First-principles data

## CoFeIn2GaO7 (P6_3mc)
r2SCAN+U results
rigidity modulus: 66 GPa
modulus of elasticity: 176 GPa

## Ba3LaMo3O12 (P-1)
r2SCAN+U results
rigidity modulus: 52 GPa
modulus of elasticity: 136 GPa

## TlCu3Ti2S5 (P-6m2)
r²SCAN results
rigidity modulus: 21 GPa
modulus of elasticity: 55 GPa

## Ti2MoMn2AlC4 (P-6m2)
r²SCAN results
rigidity modulus: 144 GPa
modulus of elasticity: 356 GPa

## Y5GeSe5 (C2/m)
r2SCAN+rVV10 results
rigidity modulus: 44 GPa
modulus of elasticity: 109 GPa

## Y3Cu5 (Cmcm)
r²SCAN results
rigidity modulus: 18 GPa
modulus of elasticity: 50 GPa

## V2Mn2C3 (R-3m)
r²SCAN results
rigidity modulus: 104 GPa
modulus of elasticity: 270 GPa

## Al2Ge2O7 (P-1)
r²SCAN results
rigidity modulus: 125 GPa
modulus of elasticity: 316 GPa

## MnO (P6_3/m)
r2SCAN+U results
rigidity modulus: 14 GPa
modulus of elasticity: 41 GPa
lab value: MnO (cubic, Fm-3m): Young's modulus = 173 GPa (polycrystal, 293 K); MnO (manganosite, Fm-3m): shear modulus = 68.3 GPa (298 K)

## Li3MgBiTe (R3m)
r2SCAN+rVV10 results
rigidity modulus: 22 GPa
modulus of elasticity: 54 GPa

## monoclinic CaC2-III
r²SCAN results
rigidity modulus: 15 GPa
modulus of elasticity: 42 GPa

## Zr2Mn3Ga (R-3m)
r²SCAN results
rigidity modulus: 76 GPa
modulus of elasticity: 179 GPa

## Na2Ti2NbTe5 (Pmm2)
r²SCAN results
rigidity modulus: 28 GPa
modulus of elasticity: 70 GPa

## MgW2MoN6 (P1)
r²SCAN results
rigidity modulus: 91 GPa
modulus of elasticity: 236 GPa

## Ti2V4CoGa3 (R-3m)
r²SCAN results
rigidity modulus: 57 GPa
modulus of elasticity: 149 GPa

## KCrTeSe (F-43m)
r2SCAN+rVV10 results
rigidity modulus: 29 GPa
modulus of elasticity: 73 GPa